Calculated properties

Within MS2, monoclinic Pt$_3$IrGe$_4$ [Pm] is found to have a calculated band gap of 0.00 eV.